DFT results

When La8Ir3AsTe4 [R-3m] is calculated with r²SCAN+rVV10, the Vzz(As) is 2.00 ×10²¹ V/m², the As-site field-gradient asymmetry parameter is 0.00, the As NQCC (absolute value) is 15.0 MHz and the highest As NQR frequency is 7.52 MHz.
We ran r2SCAN on Cu5GaP [P4/mmm] and found that its number of electrons in occupied 3p states per P atom is 4.3 and its barycentre of the filled part of the P 3p band referenced to the Fermi energy is -4.92 eV.
We ran r2SCAN on PtB [P-3m1] and found that its average QTAIM atomic volume of Pt is 17.4 Å³ and its average QTAIM atomic volume of B is 5.8 Å³.
We ran r²SCAN+rVV10 on HgNpCl5 [P-1] and found that its in-plane hole effective mass is 35 mₑ, its m*_DOS,h is 8.8 mₑ, its VB effective density of states at 300 K is 6.6e+20 per cm³, its spacing between the uppermost valence band and the next one of like spin is 0.08 eV and its energy offset to the valence-band maximum of the other spin channel is 0.46 eV.